Within r²SCAN, Rb2NaTlF6 [Fm-3m] is found to have a total magnetic moment per atom of 0.0 μ_B/atom.
GaTeI [Pnnm] was studied in r2SCANh, where its total magnetic moment per atom equals 0.0 μ_B/atom.
ordered Rb0.6K0.4I [C2/m] was studied in r2SCAN+rVV10, where its V/N equals 46 Å³ per atom.
Eu2(CO3)F2 [Fmm2] was studied in r²SCAN (remark: the magnetic order is undecided), where its maximum on-site magnetic moment equals 6.74 μ_B, its magnetization equals 1.48 T and its energetic preference for ferromagnetism over the lowest-lying alternative ordering equals 0.0 meV per magnetic atom.
KI3 [C2/m] was studied in PBE, where its ρ equals 2.56 g/cm^3 and its cohesion energy equals 1.94 eV atom⁻¹.
Within r²SCAN, MgPdAl2 [Fm-3m] is found to have a ρ of 4.91 g/cm^3, an energy above the convex hull of competing phases of 228 meV per atom, a cohesion energy of 3.56 eV atom⁻¹ and an electronic density of states at the Fermi level N(EF) of 0.43 per eV per atom.
Within r2SCAN+U+rVV10, CaMnInO4 [C2] is found to have an E_form of -2.4 eV atom⁻¹.
U3Co3Sb4 [I-43d] was studied in PBE, where its maximum on-site magnetic moment equals 1.49 μ_B, its magnetization equals 0.17 T and its magnitude of the spin polarization at the Fermi level equals 100 %.
Within r2SCAN with independent particles and HSE06's gap, where absorption reaches 1 per μm, minium (Pb3O4) (gap: HSE06, wavelength: 589, thickness: 500) (remark: by direct transitions alone, 0.09 eV above the indirect gap) is found to have a photon energy at which the absorption coefficient reaches 1 μm⁻¹ of 2.18 eV.
Within r2SCAN+U, Ca5Co3O8 [F222] is found to have a total magnetic moment per atom of 0.0 μ_B/atom.
HfZr2O6 [P21/c] was studied in r²SCAN, where its E_form equals -3.7 eV atom⁻¹.
Cs3NdTe3 [C2/m] (spin-paired calculation) was studied in PBE (remark: 4f levels left out), where its computed direct band gap equals 2.03 eV.
Gd2Si2B3 [Immm] was studied in PBE, where its maximum on-site magnetic moment equals 7.03 μ_B, its magnetization equals 1.51 T, its magnitude of the spin polarization at the Fermi level equals 38 % and its energetic preference for ferromagnetism over the lowest-lying alternative ordering equals 0.0 meV per magnetic atom.
Na2CO3 [C2/m] was studied in HSE06, where its E_form equals -1.8 eV atom⁻¹. Experiment gives Na2CO3 (C2/m) a formation enthalpy of -1136 kJ/mol (298 K).
Within diffusion Monte Carlo on cohesion (with LDA's fixed nodes), RbIO3 [R3m] is found to have a cohesive energy E_coh from diffusion quantum Monte Carlo of 3.03 eV atom⁻¹.
CuCrF6 [P2/c] was studied in r2SCAN+U, where its stabilization energy of the best altermagnetic state over the best non-altermagnetic state equals 11.2 meV per magnetic atom, its average altermagnetic (AM) splitting of opposite-spin bands equals 0.040 eV and its largest altermagnetic splitting between spin-up and spin-down bands equals 0.16 eV.
Within r2SCAN+rVV10, α-NaAlO2 is found to have a total magnetic moment per atom of 0.0 μ_B/atom.
Within r²SCAN, FeRh3C [Pm-3m] is found to have a V/N of 13 Å³ per atom.
Within r²SCAN, GdGaF6 [R-3] (remark: the magnetic order is undecided) is found to have a total magnetic moment per atom of 0.9 μ_B/atom.
ScSeI [P3m1] was studied in HSE06, where its computed direct band gap equals 3.29 eV.
Within HSE06, MgPuO2(OH)4·2H2O [I4] is found to have an E_form of -1.5 eV atom⁻¹.
Within PBE, clinopyroxene CaCoSi2O6 is found to have a ρ of 3.64 g/cm^3, an energy above the convex hull of competing phases of 88 meV per atom and a cohesion energy of 5.91 eV atom⁻¹.
Within HSE06, LiZnBO3 [Cm] is found to have a total magnetic moment per atom of 0.0 μ_B/atom.
Within PBEsol, Y2Pd2Pb [P4/mbm] is found to have an E_form of -0.9 eV atom⁻¹.